Q: What does r2SCAN shifted to the HSE06 gap give for SrNb2O3(PO4)2 [R-3m, no. 166]?
A: The refractive index at 589 nm (across c) is 1.99 and the refractive index at 589 nm (along c) is 1.94.

Task: estimate the r2SCAN shifted to the HSE06 gap result for Rb2Np2O7 [Imma, no. 74].
Answer: refractive index at 589 nm (along a) 2.03, refractive index at 589 nm (along b) 2.07 and refractive index at 589 nm (along c) 2.04

Task: estimate the r2SCAN+U+rVV10 shifted to the HSE06 gap result for TlSnVI6 [P312, no. 149].
Answer: refractive index at 589 nm (across c) 2.43 and refractive index at 589 nm (along c) 2.42

Task: estimate the r2SCAN shifted to the HSE06 gap result for LiLuOSe [P4/nmm].
Answer: refractive index at 589 nm (across c) 2.42 and refractive index at 589 nm (along c) 2.29

Task: estimate the r2SCAN shifted to the HSE06 gap result for Na4IrO4 [I4/m, no. 87].
Answer: refractive index at 589 nm (across c) 2.34 and refractive index at 589 nm (along c) 1.82

Q: What does r2SCAN+U shifted to the HSE06 gap give for ZnNiAlO4 [C2/c, no. 15]?
A: The refractive index at 589 nm (at 22° from a) is 2.56, the refractive index at 589 nm (along b) is 2.65 and the refractive index at 589 nm (at 21° from c) is 2.87.

Q: What does r2SCAN+rVV10 shifted to the HSE06 gap give for C6H7ClCoN2O3 [P21/c, no. 14]?
A: The refractive index at 589 nm (at 25° from c) is 1.71, the refractive index at 589 nm (along b) is 1.82 and the refractive index at 589 nm (at 55° from a) is 2.01.

Q: What does r2SCAN+U shifted to the HSE06 gap give for Li6Mn2O7 [P-1]?
A: The refractive index at 589 nm (at 32° from c) is 2.11, the refractive index at 589 nm (at 49° from b) is 2.21 and the refractive index at 589 nm (at 42° from a) is 2.24.

Q: What does r2SCAN+rVV10 shifted to the HSE06 gap give for LiBiGe3Te5 [R3m, no. 160]?
A: The refractive index at 589 nm (across c) is 6.01 and the refractive index at 589 nm (along c) is 7.05.

Task: estimate the r2SCAN+rVV10 shifted to the HSE06 gap result for Tl2PaI2Cl4 [C2/m, no. 12].
Answer: refractive index at 589 nm (at 34° from a) 1.85, refractive index at 589 nm (along b) 1.94 and refractive index at 589 nm (at 39° from c) 2.02

Q: What does r2SCAN+U shifted to the HSE06 gap give for Bi3MnO7 [Pm, no. 6]?
A: The refractive index at 589 nm (nearly perpendicular to the bc plane) is 2.48, the refractive index at 589 nm (at 7° from c) is 2.85 and the refractive index at 589 nm (along b) is 3.01.

Q: What does r2SCAN shifted to the HSE06 gap+SOC give for TlCaLaBr6 [P-31c, no. 163]?
A: The refractive index at 589 nm (across c) is 1.88 and the refractive index at 589 nm (along c) is 1.85.

Task: estimate the r2SCAN+rVV10 shifted to the HSE06 gap result for Al2GeTe4 [I-4, no. 82].
Answer: refractive index at 589 nm (across c) 3.65 and refractive index at 589 nm (along c) 2.98

Q: What does r2SCAN shifted to the HSE06 gap give for RbLaTe2O8 [C2/c, no. 15]?
A: The refractive index at 589 nm (along b) is 1.92, the refractive index at 589 nm (at 15° from c) is 1.92 and the refractive index at 589 nm (at 54° from a) is 1.95.

Task: estimate the r2SCAN+rVV10 shifted to the HSE06 gap result for Ra2MgP2 [Cmc21].
Answer: refractive index at 589 nm (along a) 3.30, refractive index at 589 nm (along b) 3.26 and refractive index at 589 nm (along c) 3.48

Task: estimate the r2SCAN shifted to the HSE06 gap result for Na4CeY3S8 [R-3m, no. 166].
Answer: refractive index at 589 nm (across c) 2.14 and refractive index at 589 nm (along c) 2.03

Q: What does r2SCAN+U+rVV10 shifted to the HSE06 gap give for NaCaMnBr5 [C2/c, no. 15]?
A: The refractive index at 589 nm (nearly perpendicular to the bc plane) is 1.78, the refractive index at 589 nm (at 8° from c) is 1.78 and the refractive index at 589 nm (along b) is 1.79.

Q: What does r2SCAN+U shifted to the HSE06 gap give for YNiF6 [P-1]?
A: The refractive index at 589 nm (at 51° from b) is 1.57, the refractive index at 589 nm (at 48° from b) is 1.59 and the refractive index at 589 nm (at 25° from c) is 1.65.

Task: estimate the r2SCAN shifted to the HSE06 gap result for InWO4F [C2/m, no. 12].
Answer: refractive index at 589 nm (at 6° from a) 1.74, refractive index at 589 nm (nearly perpendicular to the ab plane) 1.75 and refractive index at 589 nm (along b) 1.77

Task: estimate the r2SCAN+rVV10 shifted to the HSE06 gap result for RbDy2Ag3Te5 [Cmcm].
Answer: refractive index at 589 nm (along a) 3.58, refractive index at 589 nm (along b) 3.40 and refractive index at 589 nm (along c) 3.69

Task: estimate the r2SCAN+rVV10 shifted to the HSE06 gap result for Li2LaNpTe4 [P2/m].
Answer: refractive index at 589 nm (nearly perpendicular to the bc plane) 3.05, refractive index at 589 nm (along b) 3.29 and refractive index at 589 nm (at 6° from c) 3.55

Q: What does r2SCAN+U shifted to the HSE06 gap give for ZnNiVO4 [Imma, no. 74]?
A: The refractive index at 589 nm (along a) is 2.18, the refractive index at 589 nm (along b) is 2.28 and the refractive index at 589 nm (along c) is 2.54.

Task: estimate the r2SCAN shifted to the HSE06 gap result for LiNd2IrO6 [P21/c].
Answer: refractive index at 589 nm (nearly perpendicular to the ab plane) 2.25, refractive index at 589 nm (at 9° from a) 2.16 and refractive index at 589 nm (along b) 2.92

Task: estimate the r2SCAN+rVV10 shifted to the HSE06 gap result for Ba2Bi2Se5 [P-3m1, no. 164].
Answer: refractive index at 589 nm (across c) 4.08 and refractive index at 589 nm (along c) 3.41